First-principles data

compound; symmetry; case; method; remark; result; observed
tetragonal YAgAu; #129; -; r2SCAN; -; "quadrupole coupling size (Au) 201 MHz; highest NQR line (Au) 100 MHz"; -
tungstenite (tungsten disulfide); #194; Sb substitutional on W; HSE06; further charges may be stable; "transition level above valence band (0/-1) 0.28 eV; transition level below conduction band (0/-1) 1.27 eV"; -
orthorhombic strontium bismuth tantalate; #36; W substitutional on Ta, in the growth that favours it most; r2SCAN with HSE06 band edges; further charges may be stable; "formation energy with Fermi level at valence band top (charge +1) -2.35 eV; formation energy with Fermi level at valence band top (charge 0) 0.71 eV; formation energy with Fermi level at valence band top (charge -1) 4.68 eV"; -
gamma-copper(I) iodide; #216; on the r2SCAN+rVV10 structure; G₀W₀@r2SCAN; -; calculated band gap 2.97 eV; band gap = 3.1 eV (γ, direct)